Simulation summary

We ran HSE06-D3(BJ)//r2SCAN+rVV10 on the reaction GeCl2(g) → GeCl2* (addition to dangling bonds; the Ge atom bridges the two sites) at the two atoms of one dimer (bare Si and bare Si) on H/Si(001)-(2×1), H-covered everywhere but the reaction site (A = 2.36 nm² per surface cell) (remark: not checked against measurements) and found that its reaction energy relative to the separated reactants is -1.95 eV.
When the reaction Al(acac)(CH3)* → Al(CH3)* + acac* on Mo(110) (acac: acetylacetonate) is calculated with optB88-vdW//rev-vdW-DF2 (remark: this method puts whole depositions too far uphill), the energy of reaction with all species adsorbed separately is 0.31 eV.
We ran RPBE//rev-vdW-DF2 on the reaction Co(PF3)* → Co* + PF3* on Si-terminated CoSi2(111) (remark: this method puts whole depositions too far uphill) and found that its energy of reaction with all species adsorbed separately is 0.66 eV.
We ran rev-vdW-DF2//r2SCAN+rVV10 on the reaction aniline → NHPh* + H* (by N-H scission) on bare amorphous HfO2 (1.19 nm² cell) (remark: not checked against measurements; one patch of a glass that a learned potential made) and found that its E(adsorbed products) − E(separated reactants), with the surface annealed is -1.72 eV.
When the reaction SiMe3Cl → SiMe3* + Cl* (SiMe3Cl = chlorotrimethylsilane) on clean (0001) facet of Ru (A = 1.01 nm² per cell) is calculated with RPBE//r2SCAN+rVV10 (remark: not checked against measurements), the E(adsorbed products) − E(separated reactants), with the surface annealed is -0.17 eV.
When C–C bond cleavage in star-shaped C4* to give CCC* + C* on the Al-terminated Al3Ta(110) surface (star-C4: three bare carbon atoms around a fourth) is calculated with RPBE//rev-vdW-DF2 (remark: not checked against measurements), the energy of reaction with all species adsorbed separately is -0.47 eV.
We ran HSE06-D3(BJ)//r2SCAN+rVV10 on the reaction O-H* + HfCl4 → O-HfCl3* + HCl at a full inhibitor layer of butylphosphonic acid (bound by BuPO3H2 + OH* → PC4H10O3* + H2O; 3.4 per nm²) on a-SiO2 with a surface OH coverage of 4.1 per nm² (A = 1.45 nm² per cell) (remark: not checked against measurements; one patch of a glass that a learned potential made; the separated products may be too high; the slab has a lower form) and found that its reaction energy between isolated reactants and isolated products is -0.17 eV.
When RhO* → Rh* + O* on Rh(111) is calculated with r2SCAN+rVV10//rev-vdW-DF2 (remark: this method puts whole depositions too far uphill; the slab's lower magnetic state isn't used), the energy of reaction with all species adsorbed separately is -0.29 eV.